DFT results

An O atom (bonded to 1 In, 1 Ga and 2 Zn; 3.44 Å from the defect) at an O vacancy holding one H (charge +1; as H on metal; the missing O was bonded to 2 In and 1 Ga; nearest metals Ga at 1.9 Å, In at 2.4 Å, In at 2.9 Å, Zn at 3.3 Å and Zn at 4.0 Å) in low-density a-InGaZnO4 (ρ = 4.75 g/cm³) was studied in HSE06 on r2SCAN geometries (remark: such values missed their lab check; a learned potential made the glass), where its ¹⁷O quadrupole coupling constant (C_Q) equals -1.71 MHz.
Within HSE06 on r2SCAN geometries, an O atom (bonded to 1 Ga and 2 Zn; 3.84 Å from the defect) at interstitial H (charge +1; as a hydroxyl; nearest metals Ga at 2.5 Å, Ga at 2.5 Å, In at 2.6 Å, Ga at 2.7 Å and In at 3.1 Å) in amorphous In-Ga-Zn oxide (In:Ga:Zn = 2:2:1) (remark: such values missed their lab check; a learned potential made the glass) is found to have a ¹⁷O quadrupole coupling constant (C_Q) of 5.48 MHz.
Within LAK on r2SCAN geometries, an O atom (neighbours Ga at 1.84 Å (which has 4 O), In at 2.19 Å (6 O), In at 2.28 Å (6 O), Zn at 2.35 Å (5 O); 2.68 Å from the defect) at an O vacancy (charge +2; the missing O was bonded to 2 In and 1 Zn; nearest metals Zn at 2.2 Å, In at 2.3 Å, In at 2.7 Å, Zn at 3.2 Å and In at 3.3 Å) in amorphous In-Ga-Zn oxide (In:Ga:Zn = 5:1:3) (remark: such values missed their lab check; a learned potential made the glass) is found to have a ¹⁷O quadrupole coupling constant (C_Q) of 3.20 MHz and an asymmetry η_Q of the quadrupole coupling tensor of 0.68.
An O atom (bonded to 2 In and 1 Zn; 2.68 Å from the defect) at interstitial H (charge -1; as a hydroxyl; nearest metals In at 2.6 Å, Zn at 2.6 Å, In at 2.7 Å, Zn at 2.7 Å and In at 2.8 Å) in amorphous In-Ga-Zn oxide (In:Ga:Zn = 5:1:6) was studied in r2SCAN (remark: such values missed their lab check; a learned potential made the glass; the structure isn't a minimum in HSE06; it may ionize in a larger cell; metals trap two of the electrons, and in HSE06 such forms are almost never as stable as charge +1), where its ¹⁷O quadrupole coupling constant (C_Q) equals 5.06 MHz and its asymmetry η_Q of the quadrupole coupling tensor equals 0.39.